DFT results

Rb₄CsI₅ (R3̄m) by r²SCAN+rVV10 -> bulk elastic modulus 12 GPa
TiC₂O₆ (P2₁/c) by r²SCAN shifted to the HSE06 gap -> threshold energy for direct absorption of 1 per micrometer 3.98 eV, calculated offset of the absorption onset above the band gap 0.44 eV, threshold energy for direct absorption of 10 per micrometer 4.34 eV, 589 nm absorption coefficient due to k-conserving transitions 0.00 per μm, ideal solar conversion efficiency of a 0.5 micron thick PV cell without phonon-assisted absorption 0.3 %